Calculated properties

## HgZn3STe3 [R3m]
SevenNet-l3i5 (machine-learned potential) results
volume: 29 Å³ per atom

## inverse Heusler Mn2CoSi
PBEsol results
density of states within about 0.2 eV of the Fermi level: 0.768 states/eV per atom
mean Fermi velocity: 1.391 10⁵ m/s
spin polarisation near the Fermi level: 97.53 %
largest spin moment on one atom: 2.478 μB

## Mo5S6Se4 [Cm]
rVV10 results
hole mass (harmonic mean over directions): 0.844 m_e

## ordered Ba0.5Sr0.5Mg2 [F-43m, #216]
PBEsol results
density of states within about 0.2 eV of the Fermi level: 0.899 states/eV per atom
Drude plasma energy (mean over directions): 3.748 eV
resistivity times mean free path, ρλ (mean over directions): 15.48 10⁻¹⁶ Ω m²